La2Cu4Sn3Ge in P-4m2 was studied in r2SCAN, where its 4p-projected electron count per Ge site in the occupied bands equals 2.9 and its centre of gravity of the occupied Ge 4p states with respect to the Fermi energy equals -3.06 eV.
Within r2SCAN, K₂NbSi₆O₁₅ in P1̄, #2 is found to have a 2p-projected electron count per O site in the occupied bands of 5.0 and a VBM-referenced center of mass of the occupied O 2p partial DOS of -6.36 eV.
CaAl₂Se₄ in P4/nbm, #125 was studied in r2SCAN+rVV10, where its 3p-projected electron count per Al site in the occupied bands equals 1.7, its 4p-projected electron count per Se site in the occupied bands equals 4.8 and its VBM-referenced center of mass of the occupied Se 4p partial DOS equals -1.95 eV.
Within r2SCAN, NbIr₂Cu in I4/mmm, #139 is found to have a 4d-projected electron count per Nb site in the occupied bands of 4.2, a centre of gravity of the occupied Nb 4d states with respect to the Fermi energy of -3.29 eV, a 5d-projected electron count per Ir site in the occupied bands of 8.0, a centre of gravity of the occupied Ir 5d states with respect to the Fermi energy of -3.02 eV, a 3d-projected electron count per Cu site in the occupied bands of 9.7 and a centre of gravity of the occupied Cu 3d states with respect to the Fermi energy of -2.92 eV.
Within r2SCAN, TiMo₄ in R3̄m, #166 is found to have a 3d-projected electron count per Ti site in the occupied bands of 2.8, a centre of gravity of the occupied Ti 3d states with respect to the Fermi energy of -1.79 eV, a 4d-projected electron count per Mo site in the occupied bands of 5.2 and a centre of gravity of the occupied Mo 4d states with respect to the Fermi energy of -2.44 eV.
Within r2SCAN, orthorhombic perovskite NdScO₃ is found to have a 5d-projected electron count per Nd site in the occupied bands of 1.2, a VBM-referenced center of mass of the occupied Nd 5d partial DOS of -2.12 eV, a 3d-projected electron count per Sc site in the occupied bands of 1.2, a VBM-referenced center of mass of the occupied Sc 3d partial DOS of -2.14 eV, a 2p-projected electron count per O site in the occupied bands of 4.9 and a VBM-referenced center of mass of the occupied O 2p partial DOS of -1.53 eV.
Within r2SCAN, Ca₂InAlF₈ in P2/m, #10 is found to have a 2p-projected electron count per F site in the occupied bands of 5.7 and a VBM-referenced center of mass of the occupied F 2p partial DOS of -5.24 eV.
ZrPdAgIn in F4̄3m, #216 was studied in r2SCAN, where its 4d-projected electron count per Zr site in the occupied bands equals 3.0, its centre of gravity of the occupied Zr 4d states with respect to the Fermi energy equals -2.27 eV, its 4d-projected electron count per Pd site in the occupied bands equals 9.3, its centre of gravity of the occupied Pd 4d states with respect to the Fermi energy equals -3.31 eV, its 4d-projected electron count per Ag site in the occupied bands equals 9.7 and its centre of gravity of the occupied Ag 4d states with respect to the Fermi energy equals -5.54 eV.